DFT results

formula	space group	system	theory	remark	result
AlPd₂Y	P6₃/mmc, No. 194	-	DFT-r2SCAN	-	ρab (phonon-limited, 300 K) 14.26 μΩ-cm; phonon-induced electrical resistivity in the c direction at 300 K 24.31 μΩ-cm; electron-phonon interaction constant lambda 0.382; electronic MFP λe (T = 300 K) 7.683 nm
ordered Sc₀.₂₅Ga₀.₂₅Al₀.₅N	P2/m, No. 10	-	MACE-MPA-0+D3(BJ) (machine-learned potential)	-	VRH shear modulus G 138.9 GPa; Young's modulus (Voigt–Reuss–Hill average) 344.2 GPa; νH 0.239; speed of sound (longitudinal, polycrystalline) 9.006 km/s; polycrystalline transverse sound velocity 5.273 km/s; Debye temperature ΘD from the average sound velocity 826.6 K
Mg2GaPN4	Pmn21	+0.8% biaxial strain in the (001) plane	PET-OMat-S (machine-learned potential)	-	ΔE vs. the undeformed cell 1.466 meV atom⁻¹; average of the two in-plane principal stresses (tension taken as positive) 2.563 GPa
In₂TeS₄	C2/m, No. 12	-0.75% equibiaxial strain in (001)	MACE-MPA-0+D3(BJ) (machine-learned potential)	-	ΔE vs. the undeformed cell 0.524 meV atom⁻¹; average of the two in-plane principal stresses (tension taken as positive) -0.435 GPa
FeRe₂MnB₄	Pm, No. 6	-	DFT-r2SCAN	-	ΔEf -0.28 eV per atom
VZr2TiN4	Cmmm	-	DFT-PBEsol	-	compression modulus 267 GPa
AgBaO₄	P-1, No. 2	-	DD-r2SCANH	-	computed energy gap 2.50 eV
Cd4SSeTe2	Amm2	-	DFT (LDA)	-	volume 29.2 Å³ per atom
Ca₂LiNTe	P4/mmm, No. 123	-	DFT-PBEsol	without LO-TO splitting	top zone-centre optical mode 390 cm^-1
ordered Li₀.₅Na₀.₅NbO₃	Pmm2, No. 25	-	DFT-PBEsol	-	unit cell dimension a 3.909 Å; b 7.833 Å; cell length c 4.047 Å; crystallographic density Dx 4.178 g/cm3; mean nearest-neighbor separation 1.974 Å
Ga₂InN₃	I-4m2, No. 119	+3% uniaxial strain parallel to [001]	DFT-PBEsol	-	volume 12.8 Å³ per atom
Ta₂Mg₂O₇	Fd-3m, No. 227	-	r2SCAN+D3(BJ)-ATM	-	mh* (harmonic average over directions) 1.647 m0
Sn₄AuCo	P4/mmm, No. 123	-	DFT-HSE06	without LO-TO splitting	top zone-centre optical mode 178 cm^-1
InLiO₂	R3m, No. 160	-	TM	-	ΔEf -1.76 eV per atom
Bi₂HgF₈	C2/m, No. 12	-	DFT-HSE06	-	computed energy gap 4.78 eV
Ba2PtCu	R3m	-	DFT-PBEsol	-	bulk resistivity at room temperature 41.7 μΩ-cm